Compound	System	Theory	Remark	¹⁷O quadrupolar coupling constant C_Q [MHz]
amorphous InGaZnO4 (cooled at 3 K/ps)	O atom (bonded to 1 In, 1 Ga and 2 Zn; 3.20 Å from the defect) at interstitial H (charge -1; as a hydroxyl; nearest metals Zn at 2.3 Å, Zn at 2.6 Å, Zn at 2.6 Å, In at 2.7 Å and Zn at 2.9 Å)	LAK on r²SCAN geometries	such values missed their lab check; a learned potential made the glass; metals trap two of the electrons, and in HSE06 such forms are almost never as stable as charge +1; includes a lasting rearrangement of the glass	3.00